With DD-r²SCAN + one-dimensional multiphonon theory with HSE06 coupling, we obtain for interstitial Ir in monoclinic HfO2 (P21/c) (net spin 1 μB at charge 0 and 0 μB at charge -1, in a metastable form at charge 0) (remark: one charge is never the lowest (negative U); such values missed their lab check badly, and real capture can be far faster) a direct nonradiative multiphonon electron capture cross section at T = 300 K, initial charge state 0 of 5.6e-20 cm².